Calculated properties

HSE06 run on HfPtGe in P-62m, (10-10) surface, 17.4 Å film finished: work function = 3.47 eV